{"formula": "Ti2MnBe2", "sg": "No. 43", "xc": "r2SCAN", "density [g/cm3]": 4.33, "atomisation energy per atom [eV/atom]": 4.13, "total DOS at the Fermi energy [per eV per atom]": 0.624}
{"formula": "NaHoTi2O6", "sg": "Pmn21", "xc": "PBEsol", "remark": "4f moments left out", "magnetic moment per atom [Bohr magnetons per atom]": 0.00}
{"formula": "SrY4As4", "sg": "No. 139", "xc": "r²SCAN+rVV10", "atomic volume [Å³/atom]": 27.7}
{"formula": "Ta3O6N", "sg": "No. 9", "xc": "r2SCAN", "formation energy per atom [eV/atom]": -2.76}